IrB [P-6m2, hexagonal], (11-20) surface plane, 4.5 Å slab by r2SCAN+SOC -> electronic DOS in a window of about ±0.2 eV centered on the Fermi energy 0.551 states/eV per atom
ZrTi2Mn [P4/mmm], (110) surface, 4.2 Å film by HSEsol -> electronic DOS in a window of about ±0.2 eV centered on the Fermi energy 0.764 states/eV per atom
Au4Cu [I4/m, tetragonal] by r²SCAN -> electronic DOS in a window of about ±0.2 eV centered on the Fermi energy 0.265 states/eV per atom
SnTe5, (100) film, about 11 Å thick, with selenium in place of the outermost tellurium by LDA -> electronic DOS in a window of about ±0.2 eV centered on the Fermi energy 0.658 states/eV per atom
Ti2PdN [R-3m, rhombohedral], (11-20) surface plane, 7.3 Å slab by HISS -> electronic DOS in a window of about ±0.2 eV centered on the Fermi energy 0.454 states/eV per atom
BaAgCuSb2 [P4/nmm, tetragonal], (100) surface plane, 9.4 Å slab by PBEsol -> electronic DOS in a window of about ±0.2 eV centered on the Fermi energy 0.426 states/eV per atom
ScPtSn, (10-10) film, ≈8-Å-thick layer by HSE06 -> electronic DOS in a window of about ±0.2 eV centered on the Fermi energy 0.552 states/eV per atom
Gd2AgZn [P4/mmm, tetragonal], (110) surface plane, 10.1 Å slab by HSE06 -> electronic DOS in a window of about ±0.2 eV centered on the Fermi energy 0.690 states/eV per atom, DOS spin polarization near E_F 24.87 %, max. atomic spin moment m_s 7.380 μ_B
Sr2Zn6Ga3 [P-62m, hexagonal], (10-10) surface plane, 20.0 Å slab by r2SCAN+D3(BJ)-ATM -> electronic DOS in a window of about ±0.2 eV centered on the Fermi energy 0.378 states/eV per atom
CuZn3Ga [Cmcm] by HISS -> electronic DOS in a window of about ±0.2 eV centered on the Fermi energy 0.163 states/eV per atom
Au3CuIn [P21/c], (001) surface, 8.3 Å film by PBEsol (remark: doubtful) -> electronic DOS in a window of about ±0.2 eV centered on the Fermi energy 0.398 states/eV per atom
GaAl5 [P-6m2, hexagonal] by HISS+SOC (remark: doubtful) -> electronic DOS in a window of about ±0.2 eV centered on the Fermi energy 0.358 states/eV per atom
Ti6AuGa5 [Immm], (001) surface, 17.7 Å film by LDA -> electronic DOS in a window of about ±0.2 eV centered on the Fermi energy 0.965 states/eV per atom
Mg3Ag2Ga4Al2 [P-3m1, trigonal], (10-10) surface plane, 7.6 Å slab by PBEsol -> electronic DOS in a window of about ±0.2 eV centered on the Fermi energy 0.373 states/eV per atom
WCo3Al2 [P4/mmm, tetragonal], (110) surface plane, 3.9 Å slab by HSE06 -> electronic DOS in a window of about ±0.2 eV centered on the Fermi energy 0.361 states/eV per atom, DOS spin polarization near E_F -1.40 %, max. atomic spin moment m_s 1.745 μ_B
HfNb3CN2 [Imm2, orthorhombic], (010) surface plane, 11.1 Å slab by r²SCAN -> electronic DOS in a window of about ±0.2 eV centered on the Fermi energy 0.434 states/eV per atom
Pd, (111) surface plane, 8.9 Å slab by LDA -> electronic DOS in a window of about ±0.2 eV centered on the Fermi energy 2.434 states/eV per atom
Hf2IrCo2, (100) film, about 10 Å thick (on the ordered crystal's own axes), with Fe for the outermost Co by r²SCAN -> electronic DOS in a window of about ±0.2 eV centered on the Fermi energy 0.786 states/eV per atom, DOS spin polarization near E_F -12.83 %, max. atomic spin moment m_s 2.979 μ_B
MgSc3Ir2 [P4/mmm], (110) surface, 8.8 Å film by r²SCAN (remark: doubtful) -> electronic DOS in a window of about ±0.2 eV centered on the Fermi energy 0.822 states/eV per atom
Nb4W3Mo4 [C2/m], (110) surface, 8.9 Å film by PBEsol -> electronic DOS in a window of about ±0.2 eV centered on the Fermi energy 0.783 states/eV per atom
PtNi2 [C2/m, monoclinic], (100) surface plane, 15.4 Å slab by r²SCAN -> electronic DOS in a window of about ±0.2 eV centered on the Fermi energy 0.883 states/eV per atom, DOS spin polarization near E_F -71.51 %, max. atomic spin moment m_s 1.079 μ_B
CrRu2 [C2/m, monoclinic], (100) surface plane, 9.3 Å slab by v2-sregTM -> electronic DOS in a window of about ±0.2 eV centered on the Fermi energy 1.165 states/eV per atom
BaCu4P2 [C2/m], (110) surface, 7.6 Å film by LDA (remark: doubtful: this method may have relaxed the cell to another structure than the given one) -> electronic DOS in a window of about ±0.2 eV centered on the Fermi energy 0.328 states/eV per atom
SrRuPF [P4/nmm, tetragonal], (100) surface plane, 8.0 Å slab by HISS -> electronic DOS in a window of about ±0.2 eV centered on the Fermi energy 0.229 states/eV per atom
Y4PdZn2Al [R-3m, rhombohedral] by LDA -> electronic DOS in a window of about ±0.2 eV centered on the Fermi energy 0.669 states/eV per atom
V6Ga2C, (101) film, about 9 Å thick (on the ordered crystal's own axes), with W for the outermost V by PBEsol -> electronic DOS in a window of about ±0.2 eV centered on the Fermi energy 0.830 states/eV per atom
NbPtGe [Pnma, orthorhombic], (010) surface plane, 3.9 Å slab by PBEsol -> electronic DOS in a window of about ±0.2 eV centered on the Fermi energy 0.802 states/eV per atom
La5PtZn4 [P4/mmm, tetragonal], (110) surface plane, 7.8 Å slab by HSE03 -> electronic DOS in a window of about ±0.2 eV centered on the Fermi energy 0.743 states/eV per atom
Ta4Nb5 [I4/mmm], (100) surface, 14.7 Å film by PBEsol -> electronic DOS in a window of about ±0.2 eV centered on the Fermi energy 0.997 states/eV per atom
NbW2 [P-3m1, trigonal], (10-10) surface plane, 15.6 Å slab by WC -> electronic DOS in a window of about ±0.2 eV centered on the Fermi energy 0.693 states/eV per atom
La3Pt4Ge2 [C2/m, monoclinic], (010) surface plane, 4.3 Å slab by r²SCAN -> electronic DOS in a window of about ±0.2 eV centered on the Fermi energy 0.645 states/eV per atom
TiPdGe [P-6m2, hexagonal], (11-20) surface plane, 4.3 Å slab by r2SCAN+rVV10 -> electronic DOS in a window of about ±0.2 eV centered on the Fermi energy 0.938 states/eV per atom